Simulation summary

Formula, System, Theory, Remark, Core-electron binding energy shift ΔCEBE of O 1s from the O mean in the defect-free film [eV]
amorphous In-Ga-Zn oxide (In:Ga:Zn = 1:2:1), "O atom (neighbours Ga at 1.90 Å (which has 4 O), Zn at 1.90 Å (4 O), In at 2.10 Å (6 O), In at 2.47 Å (6 O)), defect-free, quenched sample 3", LAK ΔSCF on r2SCAN geometries, not checked against measurements; a learned potential made the glass, -0.13
amorphous In-Ga-Zn-O (In:Ga:Zn = 4:2:3), "O atom (of a hydroxyl; neighbours Zn at 1.97 Å (which has 4 O), In at 2.15 Å (5 O), Zn at 2.24 Å (4 O); H at 1.005 Å; 1.0 Å from the defect) at interstitial H (charge +1; as a hydroxyl; nearest metals Zn at 2.4 Å, In at 2.5 Å, Zn at 2.6 Å, In at 2.7 Å and Ga at 3.0 Å)", r2SCAN ΔSCF, "a learned potential made the glass; without the cell's charged background, about 0.2 eV higher per unit of positive charge", 1.54